With r2SCAN, we obtain for ordered Cd0.25Hg0.5Zn0.25Te0.75S0.25 (space group Cm) a max. Γ phonon freq. (computed cell) of 253.3 1/cm and an energy relative to the composition-weighted average of CdHg2ZnTe4 and CdHg2ZnS4 in their Cm forms of 26.69 meV/atom.
With HSE06, we obtain for ordered Sr1.5Ca0.5SO (space group P4/mmm) a max. Γ phonon freq. (computed cell) of 326.0 1/cm.